DFT results

With DFT-PBEsol, we obtain for a neutral Mg antisite on the Ba site (Mg_Ba) in Ba-Mg-Ag compound Ba2MgAg7 in P-4m2 (calculated in a cell of 30 atoms) a DOS within ~0.4 eV of EF of 0.406 states/eV per atom.
With DFT-HSE06, we obtain for Si incorporated on the C sublattice (Si_C) in CGaMo2 MAX phase (substitution level 1/8) a DOS within ~0.4 eV of EF of 0.378 states/eV per atom.
Calculations on Pd incorporated on the Sn sublattice (Pd_Sn) in NiAs-type CuSn (substitution level 1/16) with DFT-PBEsol yield a DOS within ~0.4 eV of EF of 0.349 states/eV per atom.
With DFT-r2SCAN, we obtain for Au incorporated on the Zn sublattice (Au_Zn) in Ir-Zn compound Ir3Zn2 in R-3m (substitution level 1/14) a DOS within ~0.4 eV of EF of 0.684 states/eV per atom.
Calculations on a neutral interstitial O atom (O_i) in CHf4N7Zr4 in Cm (calculated in a cell of 48 atoms) with DFT-PBEsol yield a DOS within ~0.4 eV of EF of 0.273 states/eV per atom.
With DFT-HSE06, we obtain for a neutral missing Hf atom (V_Hf) (site 3 of 3) in C4Hf5N2Ta in P-3m1 (calculated in a cell of 36 atoms) a DOS within ~0.4 eV of EF of 0.157 states/eV per atom.
Calculations on the La-Au-Ga-Al compound LaAuGa2Al4 in P4/mmm with r2SCAN+SOC yield a DOS within ~0.4 eV of EF of 0.225 states/eV per atom.
Calculations on Pd substituting for Pt (site 1 of 2) in FePt3 in P4/mmm (1 in 24) with DFT-r2SCAN yield a DOS within ~0.4 eV of EF of 0.705 states/eV per atom, a total spin moment per cell of 0.000 μB and a largest local spin magnetic moment μ_spin of 3.629 μB.
Calculations on a neutral missing As atom (V_As) (site 1 of 2) in scandium titanium arsenide (Sc5TiAs6) in C2/m (calculated in a cell of 36 atoms) with DFT-r2SCAN yield a DOS within ~0.4 eV of EF of 0.365 states/eV per atom.
Calculations on a neutral missing Si atom (V_Si) (site 5 of 5) in CSi4 in Imm2 (calculated in a cell of 30 atoms) with DFT-r2SCAN yield a DOS within ~0.4 eV of EF of 0.136 states/eV per atom.
Calculations on a neutral missing Ag atom (V_Ag) (site 3 of 5) in Pd-Au-Ag-Sn compound PdAu3Ag5Sn3 in P3m1 (calculated in a cell of 48 atoms) with DFT-PBEsol yield a DOS within ~0.4 eV of EF of 0.344 states/eV per atom.
Calculations on Al incorporated on the Sn sublattice (Al_Sn) in titanium tin platinum selenide (TiSnPt2Se8) in P3m1 (substitution level 1/4) with r2SCAN+D3(BJ) yield a DOS within ~0.4 eV of EF of 0.252 states/eV per atom.